Relaxed structures from a DFT study of the reaction AsH3(g) + CH3* → AsH2* + CH4(g) (exchange with a surface group; the molecule's H atom bonds to the surface group's C atom, and the rest of the molecule stays on the surface) at a surface Al atom on otherwise clean AlSb(110)

They can include metastable forms and reference structures, such as a clean host or a free molecule. Learned potentials proposed many of the starting structures, and made any amorphous part.

A slab (Al30AsH15Sb30), relaxed in r2SCAN+rVV10 with the first 24 atoms held:
76
Lattice="13.0637 0 0 0 12.3166 0 0 0 25" pbc="T T F"
H 2.177 3.626 6
H 6.532 3.626 6
H 10.886 3.626 6
H 2.177 9.784 6
H 6.532 9.784 6
H 10.886 9.784 6
H 0 0.912 6.114
H 4.355 0.912 6.114
H 8.709 0.912 6.114
H 0 7.071 6.114
H 4.355 7.071 6.114
H 8.709 7.071 6.114
Al 0 0 7.404
Al 4.355 0 7.404
Al 8.709 0 7.404
Sb 2.177 4.619 7.404
Sb 6.532 4.619 7.404
Sb 10.886 4.619 7.404
Al 0 6.158 7.404
Al 4.355 6.158 7.404
Al 8.709 6.158 7.404
Sb 2.177 10.777 7.404
Sb 6.532 10.777 7.404
Sb 10.886 10.777 7.404
Al 2.176 2.993 9.53
Al 6.533 3.001 9.55
Al 10.89 3.005 9.549
Al 6.536 9.158 9.543
Al 10.889 9.158 9.547
Sb 4.356 1.459 9.61
Sb 8.713 1.468 9.601
Sb 13.062 1.458 9.61
Sb 4.352 7.631 9.599
Sb 8.711 7.621 9.608
Sb 13.062 7.614 9.62
Al 2.167 9.161 9.551
Sb 2.171 4.545 11.708
Al 4.363 6.076 11.742
Sb 6.545 10.677 11.748
Al 8.714 12.235 11.747
Sb 6.539 4.532 11.755
Sb 10.888 4.526 11.752
Al 8.719 6.082 11.766
Al 13.049 6.089 11.796
Sb 2.173 10.662 11.774
Sb 10.879 10.667 11.762
Al 4.356 12.209 11.751
Al 13.057 12.214 11.753
Sb 4.372 1.483 13.908
Sb 8.713 1.5 13.902
Sb 13.025 1.479 13.915
Al 2.163 2.959 13.854
Sb 4.363 7.682 13.889
Al 6.537 3.049 14.001
Al 10.872 3.079 14.018
Sb 8.726 7.626 13.953
Sb 13.05 7.577 14
Al 2.124 9.177 14.036
Al 6.563 9.203 14.002
Al 10.916 9.183 14.019
Al 8.757 5.582 15.632
Al 4.549 5.694 15.575
Al 4.368 11.761 15.566
Al 8.715 11.784 15.567
Al 13.061 11.76 15.584
Sb 2.133 4.648 15.941
Al 12.852 6.067 16.223
Sb 6.576 4.289 16.398
Sb 10.881 4.27 16.388
Sb 2.19 10.515 16.363
Sb 6.544 10.498 16.352
Sb 10.878 10.504 16.361
H 2.355 3.569 17.238
H 0.789 8.282 17.896
H 11.742 7.833 18.24
As 13.06 7.1 18.433

A slab (Al30AsH15Sb30), relaxed in r2SCAN+rVV10 with the first 24 atoms held:
76
Lattice="13.0637 0 0 0 12.3166 0 0 0 25" pbc="T T F"
H 2.177 3.626 6
H 6.532 3.626 6
H 10.886 3.626 6
H 2.177 9.784 6
H 6.532 9.784 6
H 10.886 9.784 6
H 0 0.912 6.114
H 4.355 0.912 6.114
H 8.709 0.912 6.114
H 0 7.071 6.114
H 4.355 7.071 6.114
H 8.709 7.071 6.114
Al 0 0 7.404
Al 4.355 0 7.404
Al 8.709 0 7.404
Sb 2.177 4.619 7.404
Sb 6.532 4.619 7.404
Sb 10.886 4.619 7.404
Al 0 6.158 7.404
Al 4.355 6.158 7.404
Al 8.709 6.158 7.404
Sb 2.177 10.777 7.404
Sb 6.532 10.777 7.404
Sb 10.886 10.777 7.404
Al 2.179 2.977 9.493
Al 10.869 9.15 9.543
Al 2.178 9.156 9.545
Al 6.551 9.151 9.543
Sb 4.373 1.467 9.598
Sb 8.709 1.462 9.623
Sb 13.05 1.466 9.598
Al 6.542 3.015 9.567
Al 10.878 3.014 9.565
Sb 4.362 7.624 9.617
Sb 8.709 7.598 9.614
Sb 13.061 7.624 9.617
Sb 2.179 4.537 11.643
Sb 2.181 10.713 11.728
Al 4.417 12.182 11.703
Al 13.006 12.181 11.702
Sb 6.538 4.531 11.791
Sb 10.883 4.532 11.787
Al 4.368 6.078 11.778
Al 8.711 6.085 11.795
Al 13.053 6.076 11.777
Sb 6.582 10.648 11.765
Sb 10.841 10.648 11.764
Al 8.711 12.287 11.824
Al 2.179 2.699 13.56
Sb 4.466 1.431 13.855
Sb 12.956 1.432 13.854
Sb 0.04 7.635 13.94
Sb 4.315 7.635 13.943
Sb 8.712 1.596 14.011
Sb 8.712 7.632 13.98
Al 2.177 9.233 13.965
Al 6.515 9.168 14.028
Al 10.906 9.171 14.029
Al 6.51 3.167 14.122
Al 10.911 3.169 14.12
Sb 2.179 4.256 15.622
Al 4.374 11.755 15.555
Al 8.711 11.801 15.595
Al 13.046 11.759 15.555
Al 8.712 5.666 15.758
Al 0.162 5.979 16.02
Al 4.198 5.975 16.02
Sb 2.177 10.535 16.321
Sb 6.542 10.498 16.365
Sb 10.879 10.5 16.366
Sb 6.436 4.481 16.489
Sb 10.989 4.481 16.489
H 2.178 3.283 17.019
As 2.179 6.867 17.529
H 2.181 8.007 18.527
H 2.176 5.752 18.554

A slab (Al30AsH15Sb30), relaxed in r2SCAN+rVV10 with the first 24 atoms held:
76
Lattice="13.0637 0 0 0 12.3166 0 0 0 25" pbc="T T F"
H 2.177 3.626 6
H 6.532 3.626 6
H 10.886 3.626 6
H 2.177 9.784 6
H 6.532 9.784 6
H 10.886 9.784 6
H 0 0.912 6.114
H 4.355 0.912 6.114
H 8.709 0.912 6.114
H 0 7.071 6.114
H 4.355 7.071 6.114
H 8.709 7.071 6.114
Al 0 0 7.404
Al 4.355 0 7.404
Al 8.709 0 7.404
Sb 2.177 4.619 7.404
Sb 6.532 4.619 7.404
Sb 10.886 4.619 7.404
Al 0 6.158 7.404
Al 4.355 6.158 7.404
Al 8.709 6.158 7.404
Sb 2.177 10.777 7.404
Sb 6.532 10.777 7.404
Sb 10.886 10.777 7.404
Al 2.185 2.986 9.525
Al 6.523 2.997 9.546
Al 10.89 2.993 9.543
Sb 4.356 1.447 9.619
Sb 0.004 1.456 9.616
Sb 8.707 1.472 9.603
Sb 4.358 7.632 9.6
Sb 8.71 7.617 9.607
Sb 13.062 7.629 9.6
Al 2.177 9.166 9.555
Al 6.54 9.166 9.551
Al 10.88 9.164 9.55
Sb 2.182 4.531 11.713
Al 4.369 6.072 11.739
Al 13.05 6.055 11.729
Sb 6.546 10.692 11.748
Sb 6.534 4.511 11.762
Sb 10.88 4.503 11.76
Al 8.709 6.062 11.753
Sb 2.184 10.676 11.767
Sb 10.873 10.697 11.75
Al 0.002 12.223 11.771
Al 4.363 12.227 11.786
Al 8.706 12.259 11.765
Al 2.223 2.901 13.836
Sb 13.055 7.692 13.848
Sb 4.372 7.706 13.864
Sb 8.696 7.65 13.902
Sb 4.378 1.376 13.994
Sb 13.055 1.45 13.968
Sb 8.694 1.479 13.968
Al 6.484 3.009 14.004
Al 10.883 3.013 14.01
Al 10.86 9.219 13.999
Al 6.553 9.267 14.032
Al 2.177 9.25 14.06
Al 8.704 5.637 15.583
Al 4.598 5.759 15.578
Al 12.83 5.75 15.56
Al 0.039 11.699 15.635
Al 8.665 11.724 15.632
Sb 2.178 4.657 15.915
Al 4.353 12.107 16.183
Sb 6.577 4.297 16.401
Sb 10.841 4.304 16.401
Sb 2.207 10.467 16.396
Sb 6.499 10.478 16.379
Sb 10.877 10.475 16.353
H 2.181 3.615 17.253
As 4.174 1.332 18.104
H 5.671 1.391 18.348
H 3.992 0.171 19.067
